Computed values

When W4ON5 in Cm is calculated with HSE06, the calculated minimum vertical gap between the valence and conduction bands is 0.52 eV and the density ρ is 12.45 g/cc.